According to PBEsol, Ge1 Pd4 Si3 in #6 has an average nearest-neighbor distance around Pd (CN = 10) of 2.668 Å.